Simulation summary

crystal	symmetry	case	method	remark	result	lab value
CoPt2Ni9	P-3m1, no. 164	(0001) biaxial strain, ε = +0.5%	HSE06	-	density of electronic states g(E) within roughly 0.4 eV on either side of the Fermi level 0.298 states/eV per atom; spin polarization P close to the Fermi level -39.24 %; maximum spin magnetic moment on a single atom 2.096 μ_B	-
ZnRhSi2	P4/nmm	+3% uniaxial strain along [010]	r2SCAN	-	calculated energy gap 0.00 eV	-
Ta4MoFe3	I4/mmm, no. 139	-	MACE-MPA-0 (machine-learned potential)	-	C44 74.29 GPa; ν_VRH 0.334; polycrystalline longitudinal sound velocity 4.953 km s⁻¹; polycrystalline shear wave velocity 2.474 km s⁻¹; Debye temperature (elastic) 334.5 K	-
CrPt4	P-1, no. 2	(100) biaxial strain, ε = -1.2%	PBEsol	-	mean atomic volume 14.3 A^3/atom	-
hexagonal GeO2	-	-	HSE06	-	lattice constant a 5.064 Å; c lattice constant 5.692 Å; crystallographic density Dx 4.123 g/cm³; average nearest-neighbor distance ⟨dNN⟩ 1.736 Å; shortest center-to-vertex distance in the Ge coordination polyhedron 1.736 Å; longest Ge–X distance (X = first-shell neighbor) 1.741 Å	a = 4.972, c = 5.684 Å (trigonal, C8 type), density = 4.228 g/cm³ (hexagonal, α-quartz type)
SrCaPt2Al6	Amm2, no. 38	-	r2SCAN+rVV10	-	mean atomic volume 20.0 A^3/atom	-
Pb3SnHg2Te6	Cmmm	-	HSE06	-	density of electronic states g(E) within roughly 0.4 eV on either side of the Fermi level 0.237 states/eV per atom	-
BiO2	C2/c	+3% biaxial strain in the (001) plane, other dimensions held	PBEsol	-	electron band mass 0.70 m_0	-
La2Cu2Au3	C2/m, no. 12	-	MACE-MPA-0 (machine-learned potential)	-	isotropic shear modulus μ (Hill approximation) 27.21 GPa; Young's modulus (Voigt–Reuss–Hill average) 73.37 GPa; ν_VRH 0.348; polycrystalline longitudinal sound velocity 3.249 km s⁻¹; polycrystalline shear wave velocity 1.568 km s⁻¹; Debye temperature (elastic) 189.2 K	-
HfPtGe	P63mc, no. 186	-	PBEsol	without LO-TO splitting	maximum zone-center phonon frequency (no LO-TO splitting) 219 cm-1	-
InYAl2N4	P3m1	-	MACE-MPA-0 (machine-learned potential)	-	C11 212.7 GPa; C12 89.24 GPa; C13 99.98 GPa; C33 216.3 GPa; C44 -9.44 GPa	-
C2H6Zn	P21/c	-	DD-r2SCANH	-	calculated energy gap 7.10 eV	-